Simulation summary

formula; space group; case; functional; energy relative to the unstrained structure [meV atom⁻¹]; axial stress under uniaxial loading (tensile positive) [GPa]
Ga3AlN4; I-42m; -3% uniaxial strain along [001]; CHGNet 0.3.0 (machine-learned potential); 2.802; -2.412
Ba2WO5; Pnma; +3% uniaxial strain along [001]; PBEsol; 4.933; 3.471
rhombohedral ordered Ga0.75Al0.25P0.5Sb0.5; R3m; uniaxial strain ε = +2.4% along [11-20]; vdW-DF2; 3.325; 1.643
h-BN; P63/mmc; +1% uniaxial strain along [11-20], other dimensions held; rev-vdW-DF2; 2.337; 8.637